DFT results

Q: What does PET-OMat-S (machine-learned potential) give for CuZr2As3 in P-4m2, #115?
A: The frequency of the highest optical mode at Γ in the computed cell is 229.8 1/cm.

Task: estimate the PBEsol result for Ga2CuLiS4 in I-42m, #121.
Answer: frequency of the highest optical mode at Γ in the computed cell 423.9 1/cm

Q: What does r2SCAN give for SnZnCu2Se2S2 in Fmm2, #42 (periodic 1/1 multilayer)?
A: The frequency of the highest optical mode at Γ in the computed cell is 315.6 1/cm.

Task: estimate the HSE06 result for V3Nb3Hf2S12 in P1, #1.
Answer: frequency of the highest optical mode at Γ in the computed cell 434.8 1/cm and alloy formation enthalpy from the R-3 parent compounds HfNb3S6 and HfV3S6 3.955 meV/atom

Q: What does HSE06 give for ZnCd3Mg2O6 in C2, #5?
A: The frequency of the highest optical mode at Γ in the computed cell is 636.5 1/cm and the alloy formation enthalpy from the P-4m2 parent compounds Mg5ZnO6 and Cd5ZnO6 is 5.047 meV/atom.

Task: estimate the r²SCAN+D3(BJ) result for CaCs2Cl4 in I4/mmm, #139.
Answer: frequency of the highest optical mode at Γ in the computed cell 294.6 1/cm

Q: What does HSE06 give for Cs2KRbO4Cl2 in Cm?
A: The frequency of the highest optical mode at Γ in the computed cell is 1262 1/cm and the alloy formation enthalpy from the Cm parent compounds CsRbO2Cl and CsKO2Cl is -2.376 meV/atom.

Task: estimate the PBEsol result for SnIn2MgS4 in I-42m, #121.
Answer: frequency of the highest optical mode at Γ in the computed cell 365.6 1/cm

Task: estimate the PBEsol result for stannite CCdTS in I-42m, #121.
Answer: frequency of the highest optical mode at Γ in the computed cell 338.6 1/cm

Task: estimate the r2SCAN result for MgBaSe2 in Cm, #8.
Answer: frequency of the highest optical mode at Γ in the computed cell 255.7 1/cm

Q: What does r2SCAN give for NiLa2O2 in I4/mmm, #139?
A: The frequency of the highest optical mode at Γ in the computed cell is 534.0 1/cm.

Q: What does r2SCAN give for Sn3NbTa2Se6 in P-62m, #189?
A: The frequency of the highest optical mode at Γ in the computed cell is 300.5 1/cm.